Calculated properties

Q: What does PBEsol on r2SCAN+rVV10 geometries give for a short-circuited TiN(111)/Al0.67Sc0.33N(0001)/TiN(111) capacitor with a wurtzite film and Ti-terminated electrodes (8 cation planes thick, ordered alloy with zigzag chains of the rarer cation, rock-salt TiN strained to fit the film, abrupt single-domain model, with 1/3 N removed and 1/3 O added for each outermost cation at its top interface, polarized away from the top interface) (remark: the same calculation in HSE06 missed its lab check; the electrode is strained by up to 5.6%; a band edge may be pinned at the Fermi level)?
A: The electron barrier (interface that the polarization points away from) is 0.26 eV, the electron barrier (interface that the polarization points toward) is 1.54 eV, the hole barrier (interface that the polarization points away from) is 2.69 eV and the hole barrier (interface that the polarization points toward) is 1.40 eV.

Q: What does r2SCAN meta-GGA give for regular aluminum-oxygen bond near the interface of amorphous Al2O3 on amorphous SiO2 (0.6 Å into the amorphous Al2O3 from interface 1, total charge 0, reaction: among the atoms of Al-O + HF, a step that breaks Al-O, Al-O, Al-F and O-H and forms Al-F, Al-F, O-H and O-H) (remark: one path at one site in one model; a more direct path may be much lower; only H's modes are counted; not checked against measurements)?
A: The zero-point correction to the forward barrier (with hydrogen) is -0.031 eV, the zero-point correction to the forward barrier (with deuterium) is -0.022 eV, the zero-point correction to the reverse barrier (with hydrogen) is 0.004 eV, the zero-point correction to the reverse barrier (with deuterium) is 0.003 eV, the zero-point correction to the reaction energy (with hydrogen) is -0.035 eV and the zero-point correction to the reaction energy (with deuterium) is -0.025 eV.

Task: estimate the HSE06 hybrid DFT result for an O vacancy with added F near the interface of SiO2 on Si0.75Ge0.25(110) strained to Si (0.3 Å into the amorphous SiO2 from interface 1) (remark: one site in one model).
Answer: net spin moment (charge state +1) 0.00 μB, length of the F atom's shortest bond, to Si (charge state +1) 1.704 Å and intrinsic atomic orbital (IAO) charge of the F atom (charge state +1) -0.46 e

Task: estimate the RPBE//rev-vdW-DF2 result for SiH3N(CH3)2(ads) on CoSi2(111) (Si-term., 1.8 PF3/nm² preadsorbed) (1.12 nm² cell) (remark: the same calculation in rev-vdW-DF2 missed its lab check on clean surfaces).
Answer: adsorption energy (negative if bound) 0.29 eV and change in adsorption energy from the clean surface (positive if weaker) 0.22 eV